Calculated properties

crystal  symmetry  system  method  remark  result
amorphous SiO2 with 4.1 OH per nm²  -  reaction O-H* + (O)2Zr(NEtMe)2* → (O)3Zr(NEtMe)* + HNEtMe (later ligand exchange; following O-H* + Zr(NEtMe)4 → O-Zr(NEtMe)3* + HNEtMe and then O-H* + O-Zr(NEtMe)3* → (O)2Zr(NEtMe)2* + HNEtMe; the grafted Zr is bonded to two O of the surface), 1.45 nm² cell  HSE06-D3(BJ)//r2SCAN+rVV10  not checked against measurements; may be largely strain; one patch of a glass that a learned potential made  E(separated products) − E(initial state) 0.41 eV; ΔE_rxn to the adsorbed products, prior to product desorption -0.48 eV; desorption energy of the gaseous byproduct 0.89 eV
H-terminated Si(100)-(2×1) with one H per dimer atom  -  reaction Si-H* + TaCl5 → Si-Cl* + TaHCl4 (ligand's swap with surface hydrogen), slab area 1.18 nm² per cell  HSE06-D3(BJ)//r2SCAN+rVV10 with a ωB97M-V cluster correction  not checked against measurements  activation energy Ea measured from the adsorbed state 1.07 eV; transition-state energy relative to the separated reactants 0.13 eV; E(TS) − E(adsorbed products) 0.54 eV; overall energy barrier including desorption (largest rise from any state to a subsequent one) 1.12 eV
monoclinic HfO2  P21/c  Zr on Hf's site next to interstitial N, charge 0, spin 1/2, about C1 symmetry, nucleus: Hf with 7 O at 2.07 to 2.29 Å and 1 N at 2.21 Å, 2.21 Å from the atom with the most spin  DD-PBE0 on HSE06 geometries  this charge is never the stable one  ∫(ρ↑ − ρ↓) dV over the atom's Voronoi cell -0.008 electrons
a-In-Ga-O (cation ratio In:Ga = 1:2)  -  O atom (neighbours Ga at 1.84 Å (which has 4 O), In at 2.10 Å (5 O), In at 2.12 Å (6 O); 3.93 Å from the defect) at an O vacancy holding one H (charge 0; as H on metal; the missing O was bonded to 1 In and 2 Ga; nearest metals Ga at 1.7 Å, Ga at 1.9 Å, Ga at 3.0 Å, Ga at 3.2 Å and In at 3.3 Å)  HSE06 on r2SCAN geometries  a learned potential made the glass; it may ionize in a larger cell; this form is never the stable one in HSE06  Ns↑ − Ns↓ in the atom's PAW sphere 0.007 electrons; p-orbital spin population in the atom's PAW sphere 0.040 electrons
amorphous InGaZnO4 with 6.9 OH per nm²  -  C atom (in C6H17HfN2O; bonded to 3 H and C; one of 2 alike) of the adsorbed product of the step O-Hf(NEtMe)3* + H2O → O-Hf(NEtMe)2(OH)* + HNEtMe (earlier: Hf(NEtMe)4 binds at O-H and loses NEtMe as HNEtMe), coverage 0.86 per nm²  r2SCAN ΔSCF on r2SCAN+rVV10 geometries  not checked against measurements; one small patch, and a learned potential made the glass; the surface is metastable, as it has a lower form; the product may have lower forms  shift in C 1s binding energy from that of C bonded to 3 H and another C in tetrakis(ethylmethylamino)hafnium vapour -1.10 eV; initial-state part of the C 1s binding-energy shift relative to C bonded to 3 H and C in gas-phase Hf(NEtMe)4 -0.27 eV; ΔEFS for C 1s relative to C bonded to 3 H and C in gaseous Hf(NEtMe)4 -0.83 eV
Ge-I  -  aluminum on a lattice site, at the measured lattice, charge -1, Td symmetry, local vibrational mode: the only one, 3-fold degenerate  RPBE  -  harmonic vibrational frequency (64-site supercell, single k-point) 387 cm-1
sapphire (Al2O3)  -  iridium interstitial defect, charge -2, spin 1/2, about C1 symmetry, nucleus: O with 4 Al at 1.88 to 2.02 Å, 2.51 Å from the atom with the most spin  PBEsol on HSE06 geometries  a lower, rearranged state exists  a_iso(¹⁷O) -127 MHz; A_dip(¹⁷O) (A∥ = A_iso + 2A_dip) -14.3 MHz; ¹⁷O CQ 1.73 MHz; ∫(ρ↑ − ρ↓) dV over the atom's Voronoi cell 0.115 electrons
a-In-Ga-O (cation ratio In:Ga = 3:1)  -  O atom (bonded to 3 In and 1 Ga; 2.69 Å from the defect) at an O vacancy holding two H (charge +2; as one H on metal and a hydroxyl; the missing O was bonded to 3 In and 1 Ga; nearest metals In at 2.1 Å, Ga at 2.2 Å, In at 2.2 Å, In at 2.5 Å and In at 3.4 Å)  LAK on r2SCAN geometries  such values missed their lab check; a learned potential made the glass  ¹⁷O quadrupole coupling constant (C_Q) 1.71 MHz
zinc-blende GaP  F-43m  niobium atom occupying a gallium lattice site, N↑ − N↓ equivalent to 2 μB at q = 0 and 1 μB at q = -1  HSE06  the spin is unsure; such barriers missed their lab check, and real ones can be far lower  Marcus barrier for conduction-band electron capture by the 0 charge state 0.00 eV
Langmuir–Hinshelwood step BH3* + F* → BH2* + HF* on the (211) surface of Ir precovered with 12.8 F per nm²  -  cell cross-section 1.09 nm^2  rev-vdW-DF2  this method missed its lab check on clean surfaces' barriers; the layer rearranges into a higher form than its reference, and a lower one may exist  activation energy relative to the separately adsorbed reactants 1.18 eV
TaN  P-6m2  free-standing (10-10) slab, 3.05 nm thick,, asymmetric slab of 24 atomic layers, Ta-terminated top surface, T = 300 K, transport along [0001]  PBEsol on rescaled r2SCAN geometries  not checked against measurements  ballistic conductance divided by width (Gb/W) 7.42 G₀/nm; ballistic conductance normalised to cross-sectional area 0.189 ×10¹⁵ S/m²; ballistic conductance per unit area normalised by its bulk value 5.92; conductivity normalised by its bulk value at the same constant τ 5.70
interstitial B at the Σ3 (112)[1-10] symmetric tilt grain boundary in fluorite CoSi2  -  solute concentration at the boundary of 1 atom/1.04 nm²  r2SCAN  not checked against measurements; it's nearly two separate defects in one place; the fracture surfaces are metastable; the host has moments that may be an artifact  solute-induced change in the work of separation per solute atom in the Rice-Wang model, lowest-energy site on either fracture surface (negative = embrittling) -1.10 eV; ΔW_sep (solute at its lowest-energy fracture-surface site) -0.17 J/m^2; free-surface segregation energy from its most stable form, which pushes one Co off its site into an interstice, in bulk CoSi2 (negative if bound) (solute at its most stable site on either fracture surface) -1.31 eV
ZrSiO4  I41/amd  vacancy of O next to a vacancy of O, charge +1, spin 1/2, about C2v symmetry  r2SCAN on HSE06 geometries  -  total oxygen spin population 0.27 electrons; total silicon spin population 0.36 electrons; total zirconium spin population 0.37 electrons
Si3N4/Al0.25Ga0.75N stack with interfaces on the polar Al0.25Ga0.75N faces  -  N atom (bonded to 2 Al at 1.76 to 1.83 Å and 1 Ga at 1.89 Å; 2.8 Å from the defect's centre; 1.2 Å into the Al0.25Ga0.75N from the interface at the N face (000-1) of Al0.25Ga0.75N) at an N vacancy (charge +3; 3.3 Å into the Al0.25Ga0.75N from the interface at the N face (000-1) of Al0.25Ga0.75N) in a stack  PBEsol ΔSCF on HSE06 geometries  atoms' shifts narrowly missed their lab check; one small model of the interface; not converged with the cell's size  N 1s binding energy shift referenced to the average in the interior of defect-free Al0.25Ga0.75N -0.20 eV; initial-state part of ΔEB(N 1s) w.r.t. the mean EB of interior sites in Al0.25Ga0.75N with the defect absent -0.10 eV
amorphous In-Ga-Zn oxide (In:Ga:Zn = 2:1:2)  -  Zn atom (neighbours O at 2.03, 2.04, 2.21 and 2.40 Å; H at 1.58 Å; nearest metal Zn at 2.68 Å; 1.58 Å from the defect) at two interstitial H from a split H2 (charge 0; as one H on metal and a hydroxyl; the metals nearest to either H are Zn at 1.6 Å, In at 2.7 Å, In at 2.8 Å, Zn at 2.8 Å and In at 3.1 Å)  HSE06 ΔSCF on r2SCAN geometries  not checked against measurements; a learned potential made the glass  ΔEB(Zn 2p) with respect to the pristine-film Zn average 0.14 eV